We ran PBE0-D3(BJ)//ωB97X-D3(BJ) on the electron-induced dipolar dissociation of gaseous CrOCl3 into O⁻ and CrCl3⁺ (remark: not checked against measurements) and found that its thermodynamic threshold (T = 0 K) is 12.53 eV.
When the dissociation of an isolated RuBr2(CO)4 molecule into RuBr(CO)4 and Br⁻ upon capture of a free electron is calculated with r²SCAN-D4//ωB97X-D3(BJ) (remark: not checked against measurements), the thermodynamic threshold (T = 0 K) is -0.70 eV.
We ran B2GP-PLYP-D3(BJ)//ωB97X-D3(BJ) on the gas-phase dissociative ionization e⁻ + EtCpH → C5H5⁺ (SMILES [C]1=CC=CC1) + C2H5 + 2 e⁻ (parent molecule: 1-ethylcyclopentadiene) (remark: this method's mean absolute error is over its lab check's limit; a ground state's spin is unsure) and found that its thermodynamic threshold (T = 0 K) is 12.77 eV.
When the gas-phase dissociative electron attachment e⁻ + Si(OMe)2(OtBu) → Si(OMe)(OtBu) + OCH3⁻ is calculated with r²SCAN-D4//ωB97X-D3(BJ) (remark: not checked against measurements), the thermodynamic threshold (T = 0 K) is 1.54 eV.